Computed values

## ordered FrCs$_{0.5}$Rb$_{0.5}$PtH$_2$ in Amm2, no. 38
PBEsol results
shear sound speed (polycrystalline): 0.855 km/s
Debye temperature Θ$_D$ from the average sound velocity: 97.99 K

## gallium bismuth antimonide Ga$_4$Bi$_3$Sb in P-43m, no. 215
PET-OMAD-S (machine-learned potential) results
shear sound speed (polycrystalline): 1.635 km/s
Debye temperature Θ$_D$ from the average sound velocity: 173.5 K